Computed values

When an isolated neutral Br–Rh atom pair (lowest-energy state found, separate α and β spatial orbitals) is calculated with scalar-relativistic r²SCAN, the 2M_S at R = 1 Å is 0.00, the 2M_S at R = 1.1 Å is 2, the 2M_S at R = 1.2 Å is 2, the 2M_S at R = 1.3 Å is 2, the 2M_S at R = 1.4 Å is 2 and the 2M_S at R = 1.5 Å is 2.